First-principles data

Br$_{4}$MgNa$_{2}$ (Cmmm), wavelength: 589 by HSE06 with independent particles, at long wavelengths => long-wave refractive index by independent particles on HSE06's bands 1.69, long-wave birefringence by independent particles on HSE06's bands 0.015